Formula, Space group, System, observed, Functional, Remark, Result
hexagonal Pd2Ge(10-10), P-62m, 11.5 Å film, -, DFT (LDA), -, surface energy 1.73 J/m²
Ti4Al2CN, P-3m1, -, -, DFT-PBEsol, -, lattice constant a 3.005 Å; lattice constant c 13.56 Å
CrCl3, -, sheet, -, SCAN, doubtful: it includes the strain energy of another functional's geometry, energy of formation -1.55 eV per atom
Sc3In2AlN6, C2/m, -, -, DFT-PBEsol, -, energy of formation -1.15 eV per atom
Ti8C5, R-3m, "neutral Ti vacancy (3-fold site), 26-atom cell, Ti-rich", -, MACE-MPA-0 (machine-learned potential), -, defect formation energy 3.86 eV
CoNiSi2, P2_1, -, -, DFT (LDA), doubtful: it includes the strain energy of another functional's geometry, energy of formation -0.65 eV per atom
Mg2ZnSi2GeP6, Cm, -, -, SevenNet-l3i5 (machine-learned potential), -, volume 21.5 Å³ per atom
Cu2CdSnO4, C2/m, -, -, MACE-MPA-0 (machine-learned potential), -, bulk modulus 93 GPa
Ta5Si3 (pentatantalum trisilicide), Fmmm, "substitutional As on the Si site (9-fold site), 1 in 12", -, DFT-PBEsol, -, density of states within about 0.4 eV of the Fermi level 0.387 states/eV per atom
TiSiC2, P3m1, -, -, DFT-PBEsol, -, lattice constant a 3.171 Å; lattice constant c 15.96 Å
B2AsSb, R3m, "neutral B interstitial, 28-atom cell, from the pure elements", -, DFT-r2SCAN, doubtful: it includes the strain energy of another functional's geometry, defect formation energy 3.53 eV
gamma-TiAl, P4/mmm, "(101) surface, 6.9 Å film", -, DFT-r2SCAN, -, surface energy 1.86 J/m²
Ga2TeSe, P-6m2, "Si substituting for Ga (next to 1 Ga and 3 Te), 1 in 16", -, PBE+D3(BJ), -, lattice constant a 3.935 Å; lattice constant c 16.26 Å; mean distance from the doped site to its 4 nearest neighbours 2.551 Å; change in volume per atom -0.832 %
TaMoSe4, Pmmn, "sheet, 1 layer", -, PBE+D3(BJ), -, energy of formation -0.61 eV per atom
rock-salt sodium bromide(110), -, 10.5 Å film, bulk NaBr (Fm-3m): band gap 7.7 eV (single crystal), DFT-HSE06, -, theoretical band gap 4.81 eV
PbGe3S4, -, sheet, -, DFT (LDA), doubtful: the cell and its end members may not have kept one structure, energy of mixing from PbS and GeS as such sheets 28.83 meV/atom
ScInO3, R3c, -, -, B3LYP, -, theoretical band gap 4.53 eV
Pt (platinum), Fm-3m, -, "plasma energy 5.15 eV (fcc, optical)", RPBE, -, "Drude plasma energy (mean over directions) 8.809 eV; resistivity times mean free path, ρλ (mean over directions) 3.506 10⁻¹⁶ Ω m²"
WSnS2Se2, P3m1, "substitutional vanadium on the W site, 1 in 4", -, DFT (LDA), doubtful: it includes the strain energy of another functional's geometry, substitution energy -0.79 eV
CsI3 (cesium triiodide), Pnma, "(010)-oriented surface, 17.0 Å film", -, SCAN, doubtful: it includes the strain energy of another functional's geometry, surface energy 0.07 J/m²
InAl6P7, Cm, "neutral P vacancy (site 5 of 7), 42-atom cell, from the pure elements", -, DFT-PBEsol, -, defect formation energy 4.13 eV
24H-cadmium iodide, -, "sheet, 4 layers", -, CHGNet 0.3.0+D3(BJ) (machine-learned potential), -, cleavage energy 0.23 J/m²
CdHgZnTe3, Imm2, "neutral Te interstitial, 30-atom cell, from the pure elements", -, DFT-PBEsol, doubtful: it includes the strain energy of another functional's geometry, defect formation energy 1.05 eV
TiNiSi, F-43m, "(110) surface, 9.8 Å film", -, DFT-PBEsol, -, mean distance to the nearest neighbour 2.328 Å; distance between the film's outermost nuclei 7.800 Å; shortest distance between two atoms 2.284 Å